Ta2Si (P-3m1), -1% biaxial strain in the (10-10) plane / MACE-MPA-0 (machine-learned potential) / volume 16.8 Å³/atom
Ca3Pd2 (Immm), on the lattice of Ca3Ag2 / PBEsol / computed band gap 0.00 eV
Ag3 F1 O4 Se1 (P-43m) / HSE06 / computed band gap 2.12 eV
Al1 In1 Ti1 Y1 (P4mm) / PBEsol (remark: not the ground state) / elastic constant C33 111.7 GPa / elastic constant C44 54.63 GPa / largest spin moment on one atom 0.644 μB
Br6 Pb1 Rb1 Sb1 (P312) / LDA (remark: doubtful: it relaxed to a cell whose proportions differ from the given one's by over 8%) / volume 36.4 Å³/atom
Al1 In1 P1 Sb1 (P222_1) / r²SCAN / hole mass (harmonic mean over directions) 0.175 m_e / shear modulus (Hill average) 32.71 GPa / Young's modulus (Hill average) 83.33 GPa / Poisson's ratio (Hill average) 0.274 / Vickers hardness (empirical estimate) 4.939 GPa
Bi1 S6 Sb3 (Cm), at 1.5 gigapascals / rVV10 (remark: without LO-TO splitting) / top optical phonon 279 cm-1
Ag1 Ga1 In1 (Ima2) / rMGGAC / density of states within about 0.2 eV of the Fermi level 0.367 states/eV per atom